When the cesium beryllium sulfide Cs₂Be₃S₄ [Ibam] is calculated with r2SCAN, the mean Bader basin volume (Cs) is 32.1 Å³, the mean Bader basin volume (Be) is 2.1 Å³ and the mean Bader basin volume (S) is 31.3 Å³.
When TiPd5Au4 [C2/m] is calculated with r2SCAN, the mean Bader basin volume (Ti) is 9.6 Å³, the mean Bader basin volume (Pd) is 15.6 Å³ and the mean Bader basin volume (Au) is 17.7 Å³.
When the yttrium cobalt hydride YCoH₄ [Cmcm] is calculated with r2SCAN, the mean Bader basin volume (Y) is 13.7 Å³, the mean Bader basin volume (Co) is 11.7 Å³ and the mean Bader basin volume (H) is 6.0 Å³.
We ran r2SCAN on the lithium lanthanum cerium sulfide Li₃La₂CeS₆ [C2/m] and found that its mean Bader basin volume (Li) is 4.2 Å³, its mean Bader basin volume (La) is 20.8 Å³, its mean Bader basin volume (Ce) is 20.0 Å³ and its mean Bader basin volume (S) is 33.7 Å³.